DFT results

1. Li16BeCl18 (lithium beryllium chloride) (C222, No. 21): an optimally tuned hybrid (PBE-based) tuned short-range exact-exchange admixture 50.8 %, spread of the Wannier function used for tuning 1.29 Å²
2. HgCdZn2S4 (mercury cadmium zinc sulfide) (I-42m, No. 121): an optimally tuned hybrid (PBE-based) tuned short-range exact-exchange admixture 28.5 %, spread of the Wannier function used for tuning 3.40 Å²
3. CaHgO2 (calcium mercury oxide) (R-3m, No. 166): an optimally tuned hybrid (PBE-based) tuned short-range exact-exchange admixture 24.5 %, spread of the Wannier function used for tuning 1.04 Å²
4. IrAlSi (iridium aluminum silicide) (Aea2, No. 41): an optimally tuned hybrid (PBE-based) tuned short-range exact-exchange admixture 11.0 %, spread of the Wannier function used for tuning 1.73 Å²
5. Zn2AlAsSe2 (Cmc21, No. 36): an optimally tuned hybrid (PBE-based) tuned short-range exact-exchange admixture 33.6 %, spread of the Wannier function used for tuning 3.06 Å²
6. BaGa3AlThN6 (P1, No. 1): an optimally tuned hybrid (PBE-based) tuned short-range exact-exchange admixture 18.4 %, spread of the Wannier function used for tuning 2.22 Å²
7. YCu3Sc2S6 (yttrium copper scandium sulfide) (P31m, No. 157): an optimally tuned hybrid (PBE-based) tuned short-range exact-exchange admixture 31.0 %, spread of the Wannier function used for tuning 2.28 Å²
8. GaAlGeSiAs2 (P3m1): an optimally tuned hybrid (PBE-based) tuned short-range exact-exchange admixture 26.5 %, spread of the Wannier function used for tuning 4.21 Å²